DFT results

With PBEsol, we obtain for a neutral Cu interstitial in Ga2AlPAs2 (P3m1) (24-atom cell) a largest displacement of a host atom of 0.044 Å. Calculations on Nb substituting for Ti in Hf3ZrTi2N6 (P-1) (1 in 4) with r2SCAN yield a density of states N(E) averaged over approximately EF ± 0.4 eV of 0.351 states/eV per atom.